HSE06 (relaxed in HSE06) predicts that H_i defect in amorphous Al-Sn-Zn oxide, cation ratio Al:Sn:Zn = 1:2:4 (mean over sites) (remark: a learned potential made the glass; not checked against measurements; leaves out levels buried in the valence band, so may be too shallow; some of its traps are shallow in r2SCAN, and may ionise in a larger cell) has an occupied Kohn-Sham defect eigenvalue with respect to the CBM at charge -1, OH group beside two trapped electrons of -1.41 eV.